In2PbZnCl6 (R-3)
functional: GGA-PBEsol
mh* (harmonic average over directions): 1.797 m₀

BaTiO3 (Amm2), +1.5% shear strain between [010] and [100]
functional: vdW-DF-C09
mh* (harmonic average over directions): 1.144 m₀
strain energy: 1.182 meV per atom
shear stress σs: 1.960 GPa

1T-Gd2CCl2 (P-3m1)
functional: HSE06+D3(BJ)
remark: doubtful
mh* (harmonic average over directions): 1.029 m₀

Hg2Mg5S7 (I-4m2)
functional: r²SCAN
mh* (harmonic average over directions): 0.749 m₀
G_VRH: 18.82 GPa
Hill-averaged Young's modulus: 51.07 GPa
elastic modulus C11: 91.30 GPa
elastic modulus C12: 35.34 GPa

Na9AsTe3 (Pm-3m)
functional: HSE06
remark: doubtful
mh* (harmonic average over directions): 0.990 m₀

Cs4Ag2PBi (Amm2)
functional: r2SCAN+rVV10
mh* (harmonic average over directions): 1.186 m₀
median optical transition energy: 3.360 eV

HfAl2F8 (C2/m)
functional: r²SCAN
mh* (harmonic average over directions): 2.224 m₀

CaAl2Te4 (P-42m)
functional: LDA
remark: doubtful
mh* (harmonic average over directions): 0.794 m₀

Li6UO6 (hexalithium uranate) (R-3m), biaxially strained by +3% in the (0001) plane
functional: HSE06
remark: doubtful
mh* (harmonic average over directions): 2.552 m₀

Sr4Hf3O10 (I4/mmm), pressure: 5 GPa
functional: GGA-PBEsol
mh* (harmonic average over directions): 1.306 m₀

BaLiBi (P63/mmc), shear strain of +5.4% between the [0001] and [1-100] directions
functional: GGA-PBEsol
mh* (harmonic average over directions): 0.111 m₀
strain energy: 7.635 meV per atom
shear stress σs: 1.394 GPa

C3H3N7S3 (P-1), pressure: 4.5 GPa
functional: PBEsol+D3
mh* (harmonic average over directions): 2.067 m₀

C2I4O2Pt2 (C2/c)
functional: HSE06+D3(BJ)
remark: doubtful
mh* (harmonic average over directions): 1.827 m₀

SrGe2I6 (C2/m), biaxially strained by -2% in the (001) plane
functional: rev-vdW-DF2
remark: doubtful
mh* (harmonic average over directions): 0.947 m₀

stibnite antimony trisulfide, ε_biax = +1.5% in the (100) plane, all other strains zero
functional: r2SCAN+D3(BJ)
mh* (harmonic average over directions): 0.688 m₀
strain energy: 3.051 meV per atom
avg. in-plane stress (+ = tension): 1.351 GPa

tetragonal BiOBr (P4/nmm), -3% biaxial strain in the (001) plane
functional: r2SCAN+D3(BJ)
mh* (harmonic average over directions): 1.011 m₀
median optical transition energy: 6.130 eV
strain energy: 19.04 meV per atom
avg. in-plane stress (+ = tension): -4.902 GPa

ScOCl (scandium oxychloride) (Pmmn)
functional: LDA (VWN)
remark: doubtful
mh* (harmonic average over directions): 0.876 m₀

InGeS3 (P-31m)
functional: vdW-DF3-opt2
mh* (harmonic average over directions): 1.004 m₀

GeH3BCl5PSn (P21/m), pressure: 1 GPa
functional: rVV10
remark: doubtful
mh* (harmonic average over directions): 2.140 m₀

CClN (I4mm)
functional: vdW-DF3-opt1
remark: doubtful
mh* (harmonic average over directions): 1.511 m₀

MgSc2Se2S2 (C2)
functional: GGA-PBEsol
mh* (harmonic average over directions): 2.017 m₀
G_VRH: 7.53 GPa
Hill-averaged Young's modulus: 20.48 GPa
ν_VRH: 0.360
longitudinal sound velocity vl (polycrystalline): 3.402 km/s

HgMg2Zn2SeTe4 (Cm)
functional: r²SCAN
mh* (harmonic average over directions): 0.268 m₀

Na4CdAs2 (R-3m), biaxially strained by +1.2% in the (0001) plane
functional: GGA-PBEsol
mh* (harmonic average over directions): 0.611 m₀
strain energy: 1.216 meV per atom
avg. in-plane stress (+ = tension): 0.565 GPa

CsK2Au3Sb2 (R-3m)
functional: GGA-PBEsol
mh* (harmonic average over directions): 0.326 m₀
G_VRH: 11.61 GPa
Hill-averaged Young's modulus: 29.61 GPa
elastic modulus C11: 34.01 GPa
elastic modulus C12: 13.32 GPa